DFT results

According to DFT-PBEsol, tetragonal Nb2Al (space group I4/mmm, tetragonal) has a B0 of 160 GPa.